First-principles data

r²SCAN predicts that a freestanding [10-10]-oriented nanowire, 0.46 nm in diameter, of Al3Ir intermetallic [P63/mmc] (8 atoms per repeat, as Al6Ir2) (remark: partly reconstructed from the ideal cut; magnetic here, unlike the bulk, perhaps spuriously) has a mean change in bond length after relaxation, relative to the as-cut structure of 4.3 % and a largest center-to-center distance between atoms across the nanowire of 3.2 Å.

r²SCAN gives a freestanding [2-1-10]-oriented nanowire, 0.47 nm in diameter, of Cu2Al3 intermetallic [P-3m1] (5 atoms per repeat, as Al3Cu2) (remark: magnetic here, unlike the bulk, perhaps spuriously) a mean change in bond length after relaxation, relative to the as-cut structure of -3.6 % and a largest center-to-center distance between atoms across the nanowire of 3.6 Å.